DFT results

Crystal & Symmetry & Method & Total magnetic moment per atom [μ_B/atom] \\
\hline
monoclinic ScV$_3$O$_9$ & C2/c & r²SCAN & 0.00 \\
MnSiF6 & R-3 & r²SCAN & 0.00 \\